## Ta2Ru6C in Fm-3m
r2SCAN meta-GGA results
⟨q_Bader⟩(Ta): 1.47 e
⟨q_Bader⟩(Ru): -0.35 e
⟨q_Bader⟩(C): -0.84 e

## La-Rh-Al compound La2RhAl3 in R-3m, No. 166
r2SCAN meta-GGA results
plasma energy: 3.53 eV
root-mean-square Fermi velocity: 4.39 ×10⁵ m/s
ρ0λ product: 18.5 ×10⁻¹⁶ Ω m²
minimum plasma energy ħω_p: 3.31 eV
Drude plasma energy (maximum over directions): 3.93 eV
ρλ along the most favorable axis: 13.9 ×10⁻¹⁶ Ω m²

## aluminum niobium chloride AlNbCl8 in Cmcm, No. 63
r2SCAN+rVV10 results
ΔHf: -1.67 eV/atom

## Ga4CO4 in Cmc2_1, No. 36
r2SCAN meta-GGA results
single-crystal elastic constant C44: 75.6 GPa
single-crystal elastic constant C55: 66.4 GPa
single-crystal elastic constant C66: 55.0 GPa

## trivanadium tetrasulfide (V3S4) in P6_3/m, No. 176
r2SCAN meta-GGA results
logarithmic derivative of the magnetic moment with respect to volume: 0.87
bulk modulus under hydrostatic loading: 57.2 GPa

## strontium magnesium nickel germanide Sr2MgNi4Ge3 in P-4m2, No. 115
r2SCAN meta-GGA results
⟨q_Bader⟩(Sr): 1.34 e
⟨q_Bader⟩(Mg): 1.46 e
⟨q_Bader⟩(Ni): -0.62 e
⟨q_Bader⟩(Ge): -0.56 e

## nickel disulfide (NiS2) in R-3m, No. 166
r2SCAN+rVV10 results
me*: 0.47 m₀

## rubidium copper zirconium sulfide RbCuZrS3 in Cmcm, No. 63
r2SCAN meta-GGA results
Pugh's ductility index (B/G): 1.51
longitudinal wave velocity: 4.47 km/s
transverse acoustic velocity: 2.65 km/s
average elastic wave velocity vm: 2.94 km/s
TD: 309 K
κph,min: 0.68 W/m-K

## γ-brass Zn8Ag5
r2SCAN meta-GGA results
average atomic basin volume of silver from Bader analysis: 17.5 Å^3
average atomic basin volume of zinc from Bader analysis: 14.1 Å^3

## CaGa2S4 in Cccm
HSE06 hybrid DFT results
calculated E_gap: 3.78 eV
expt.: CaGa2S4 (orthorhombic, Fddd): band gap = 4.2 eV

## yttrium gallium zirconium oxide Y3Ga5ZrO14 in P321, No. 150
r2SCAN meta-GGA results
ΔE(VB1–VB2): 0.00 eV

## barium lutetium antimonide Ba3LuSb3 in C2/c, No. 15
r2SCAN+rVV10 results
lutetium electric field gradient (Vzz): 6.22 ×10²¹ V/m²
EFG asymmetry (Lu): 0.46
modulus of the lutetium nuclear quadrupole coupling e²Qq/h: 525 MHz
highest NQR transition frequency for Lu: 110 MHz

## strontium palladium germanide Sr2Pd5Ge3 in Ibam, No. 72
r2SCAN meta-GGA results
ΔHf: -0.69 eV/atom

## La12Cu6O25 in C2
r2SCAN meta-GGA results
hole effective mass mh* at 8° from [001]: 1.3 m₀
hole effective mass at 8° from the normal to the bc plane: 2.0 m₀
mh* (∥ b): 6.3 m₀

## lanthanum zirconium oxide La4Zr3O12 in P1, No. 1
r2SCAN meta-GGA results
2p orbital population per O atom (occupied states): 4.8
centroid of the occupied O 2p PDOS (E_VBM = 0): -1.58 eV

## Ba2SiSe4 in Ama2
r2SCAN+rVV10 results
me*: 0.62 m₀

## Sb2AsP in Pm
r2SCAN+rVV10 results
plasma energy: 2.08 eV
root-mean-square Fermi velocity: 6.97 ×10⁵ m/s
ρ0λ product: 82.9 ×10⁻¹⁶ Ω m²
minimum plasma energy ħω_p: 2.03 eV
Drude plasma energy (maximum over directions): 2.15 eV
ρλ along the most favorable axis: 75.5 ×10⁻¹⁶ Ω m²

## V6MoRu in Amm2
r2SCAN meta-GGA results
imaginary part of the interband dielectric function at 0.5 eV: 92
imaginary part of the interband dielectric function at 0.75 eV: 62
imaginary part of the interband dielectric function at 1 eV: 46
imaginary part of the interband dielectric function at 1.25 eV: 41
imaginary part of the interband dielectric function at 1.5 eV: 38
imaginary part of the interband dielectric function at 2 eV: 30

## Mg2Ni3Sn2 in R3m
r2SCAN meta-GGA results
minimum Ni–Sn interatomic distance: 2.57 Å
minimum Mg–Ni interatomic distance: 2.58 Å

## Cs2SnN6H12 in P-3, No. 147
r2SCAN+rVV10 shifted to the HSE06 gap results
direct optical absorption onset E_onset at 1 μm⁻¹: 4.63 eV
calculated absorption edge offset above Eg: 0.39 eV
direct optical absorption onset E_onset at 10 μm⁻¹: 5.85 eV
absorption coefficient at 589 nm from direct transitions: 0.00 per μm
theoretical maximum power conversion efficiency of a 0.5 μm thick solar cell from direct absorption: 0.0 %

## Nb-Rh-Pt compound Nb6RhPt in Pm-3, No. 200
r2SCAN meta-GGA results
imaginary part of the interband dielectric function at 0.5 eV: 124
imaginary part of the interband dielectric function at 0.75 eV: 88
imaginary part of the interband dielectric function at 1 eV: 62
imaginary part of the interband dielectric function at 1.25 eV: 53
imaginary part of the interband dielectric function at 1.5 eV: 51
imaginary part of the interband dielectric function at 2 eV: 35

## Mg-Rh-Zn compound Mg3Rh2Zn4 in C2/m, No. 12
r2SCAN meta-GGA results
average atomic basin volume of magnesium from Bader analysis: 5.6 Å^3
average atomic basin volume of rhodium from Bader analysis: 24.4 Å^3
average atomic basin volume of zinc from Bader analysis: 17.0 Å^3

## ordered Na0.5Li0.5LuF4 in Cmcm, No. 63
r2SCAN meta-GGA results
ΔE(VB1–VB2): 0.00 eV

## Ba2InZrSe5 in Cmc21
HSE06 hybrid DFT results
max abs(m) in Zr atomic spheres: 0.45 μ_B

## uranium technetium carbide UTcC2 in Pnma, No. 62
r2SCAN meta-GGA results
remark: metallic, and in good metals electrons carry most of the heat
Pugh's ductility index (B/G): 1.90
longitudinal wave velocity: 6.01 km/s
transverse acoustic velocity: 3.34 km/s
average elastic wave velocity vm: 3.72 km/s
TD: 480 K
κph,min: 1.3 W/m-K

## Zr-Zn compound ZrZn3 in Pmmn, No. 59
r2SCAN meta-GGA results
average volume per atom: 16.2 Å3/atom

## Np2PON in P3m1, No. 156
r2SCAN meta-GGA results
Np-projected spin moment magnitude from a calculation with spin-orbit coupling: 2.49 μ_B
P-projected spin moment magnitude from a calculation with spin-orbit coupling: 0.15 μ_B
N-projected spin moment magnitude from a calculation with spin-orbit coupling: 0.18 μ_B
net spin magnetic moment including spin–orbit interaction: 5.70 μB per formula unit

## lanthanum ruthenium arsenide LaRu2As2 in P4/nmm, No. 129
r2SCAN meta-GGA results
K0: 153 GPa

## titanium molybdenum telluride TiMo2Te6 in C2/m, No. 12
r2SCAN+rVV10 results
volume-normalised absorption cross-section of a small spherical particle in water over 400–700 nm: 8.5 μm²/μm³
volume-normalised absorption cross-section of a small spherical particle in water over 700–1350 nm: 4.9 μm²/μm³

## magnesium vanadium oxide Mg2VO4 in I4_1/amd, No. 141
r2SCAN+U shifted to the HSE06 gap results
static refractive index n(0): 1.91
ε∞: 3.66
index of refraction at 589 nm: 1.97
birefringence in the long-wavelength limit: 0.011
birefringence at a wavelength of 589 nm: 0.006
direct optical absorption onset E_onset at 1 μm⁻¹: 2.57 eV

## strontium plutonium niobium oxide SrPuNbO6 in P-31c, No. 163
r2SCAN meta-GGA results
minimum Nb–O interatomic distance: 2.00 Å
minimum Pu–O interatomic distance: 2.13 Å
minimum Sr–O interatomic distance: 2.57 Å

## Y2Zn3Sn in Pmm2
r2SCAN meta-GGA results
4d orbital population per Y atom (occupied states): 2.5
occupied Y 4d band center relative to the Fermi level: -1.99 eV
3d orbital population per Zn atom (occupied states): 9.9
occupied Zn 3d band center relative to the Fermi level: -7.42 eV
5s orbital population per Sn atom (occupied states): 1.4
occupied Sn 5s band center relative to the Fermi level: -8.02 eV